Formula, Space group, System, Theory, Result
LaLuCO, "R3m, No. 160", "+3% uniaxial strain along [0001], other dimensions held", DFT (PBEsol), "energy relative to the unstrained cell 7.786 meV/atom; uniaxial stress, positive in tension 5.387 GPa"
gamma-cobalt orthosilicate, -, +1% uniaxial strain along [001], MACE-MPA-0 (machine-learned potential), "energy relative to the unstrained cell 0.486 meV/atom; uniaxial stress, positive in tension 1.546 GPa"
PZT 50/50, "Amm2, No. 38", -1% uniaxial strain along [100], DFT (PBEsol), "energy relative to the unstrained cell 0.660 meV/atom; uniaxial stress, positive in tension -1.537 GPa"
Rb2Sn2O3, "R-3m, No. 166", "+1% biaxial strain in the (0001) plane, other dimensions held", SevenNet-0 (machine-learned potential), "energy relative to the unstrained cell 1.156 meV/atom; mean in-plane stress, positive in tension 0.738 GPa"
CsCl-type HgMn, -, +0.5% uniaxial strain along [001], PET-OMat-S (machine-learned potential), "energy relative to the unstrained cell 0.050 meV/atom; uniaxial stress, positive in tension 0.123 GPa"
ZrCuPb2, P4/nmm, "+3.6% biaxial strain in the (001) plane, other dimensions held", MACE-MPA-0 (machine-learned potential), "energy relative to the unstrained cell 26.88 meV/atom; mean in-plane stress, positive in tension 4.592 GPa"
NbW2IrO8, Cmmm, +3.38% shear strain between [100] and [010], DFT (PBE), energy relative to the unstrained cell 1.876 meV/atom; shear stress 1.455 GPa
MgInAlO4, "R3m, No. 160", "+2% uniaxial strain along [1-100], other dimensions held", DFT (PBEsol), "energy relative to the unstrained cell 3.468 meV/atom; uniaxial stress, positive in tension 4.887 GPa"